Relaxed structures from a DFT study of the reaction SiH4* → SiH3* + H* on Si-terminated CoSi2(111) precovered with 9.9 Cl per nm²

They can include metastable forms and reference structures, such as a clean host or a free molecule. Learned potentials proposed many of the starting structures, and made any amorphous part.

A slab (Cl11Co36Si72), relaxed in rev-vdW-DF2 with the first 54 atoms held:
119
Lattice="11.3475 0 0 -5.6737 9.8272 0 0 0 30" pbc="T T F"
Si 0 2.184 6
Si 3.783 2.184 6
Si 7.565 2.184 6
Si -1.891 5.46 6
Si 1.891 5.46 6
Si 5.674 5.46 6
Si -3.782 8.735 6
Si 0 8.735 6
Si 3.783 8.735 6
Co 1.891 1.092 6.772
Co 5.674 1.092 6.772
Co 9.456 1.092 6.772
Co 0 4.368 6.772
Co 3.783 4.368 6.772
Co 7.565 4.368 6.772
Co -1.891 7.643 6.772
Co 1.891 7.643 6.772
Co 5.674 7.643 6.772
Si 0 0 7.544
Si 3.783 0 7.544
Si 7.565 0 7.544
Si -1.891 3.276 7.544
Si 1.891 3.276 7.544
Si 5.674 3.276 7.544
Si -3.783 6.552 7.544
Si 0 6.552 7.544
Si 3.783 6.552 7.544
Si 1.891 1.092 9.088
Si 5.674 1.092 9.088
Si 9.456 1.092 9.088
Si 0 4.368 9.088
Si 3.783 4.368 9.088
Si 7.565 4.368 9.088
Si -1.891 7.643 9.088
Si 1.891 7.643 9.088
Si 5.674 7.643 9.088
Co 0 0 9.861
Co 3.783 0 9.861
Co 7.565 0 9.861
Co -1.891 3.276 9.861
Co 1.891 3.276 9.861
Co 5.674 3.276 9.861
Co -3.783 6.552 9.861
Co 0 6.552 9.861
Co 3.783 6.552 9.861
Si 0 2.184 10.633
Si 3.783 2.184 10.633
Si 7.565 2.184 10.633
Si -1.891 5.46 10.633
Si 1.891 5.46 10.633
Si 5.674 5.46 10.633
Si -3.782 8.735 10.633
Si 0 8.735 10.633
Si 3.783 8.735 10.633
Si 3.809 0.003 12.18
Si 7.606 -0.001 12.178
Si 5.718 3.247 12.172
Si -1.882 3.285 12.182
Si 1.87 3.284 12.181
Si -3.765 6.542 12.17
Si 3.796 6.499 12.174
Si 0.043 6.562 12.191
Si 5.657 9.806 12.179
Co 3.792 2.182 12.918
Co -1.875 5.485 12.922
Co -3.783 8.733 12.906
Co 3.788 8.652 12.943
Co 0.048 8.785 12.949
Co -0.023 2.16 12.97
Co 7.599 2.188 12.978
Co 5.736 5.406 12.963
Co 1.882 5.448 13.086
Si 1.895 1.098 13.598
Si 3.819 4.345 13.582
Si -1.856 7.688 13.639
Si 9.45 1.018 13.705
Si 5.718 7.604 13.699
Si 5.666 1.163 13.757
Si -0.061 4.317 13.755
Si 7.63 4.351 13.799
Si 1.865 7.658 13.79
Si 3.727 2.385 15.23
Si -1.841 5.627 15.187
Si 3.845 8.438 15.219
Si -3.805 8.815 15.191
Si -0.197 2.094 15.316
Si 7.575 2.177 15.297
Si 5.787 5.449 15.264
Si 0.092 8.948 15.254
Si 1.451 5.604 15.362
Co 1.842 1.204 15.83
Co 3.536 4.687 15.81
Co -1.821 7.817 15.909
Co 9.301 0.73 15.99
Co 5.815 7.6 16
Co 5.56 1.367 16.071
Co -0.345 4.21 16.084
Co 7.775 4.324 16.153
Co 1.855 7.757 16.193
Si 3.722 0.114 16.47
Si 1.796 3.386 16.573
Si -3.584 6.685 16.593
Si -5.657 9.81 16.698
Si 5.407 3.563 16.767
Si 9.355 2.765 16.99
Si -0.134 7.338 17.384
Si 3.103 6.311 17.458
Si 2.435 9.483 17.617
Cl -0.279 5.258 18.081
Cl 5.047 7.055 18.076
Cl 6.422 0.932 18.151
Cl 7.867 5.441 18.302
Cl 2.008 2.84 18.567
Cl 0.639 0.005 18.702
Cl 5.252 3.708 18.843
Cl 9.438 2.688 19.073
Cl -0.509 8.068 19.325
Cl 2.543 5.894 19.422
Cl 3.036 9.221 19.583
